tetragonal ZrO₂ (No. 137) was studied in HSE06@PBE, where its calculated band gap equals 6.1 eV. Experiment gives ZrO2 (P42/nmc) a band gap of 5.8 eV (tetragonal).